Q: What does r2SCAN give for AlTaCo₂ in Fm3̄m (elements: Al and Co)?
A: The ΔE for the lowest-energy Al↔Co site swap is 2.77 eV.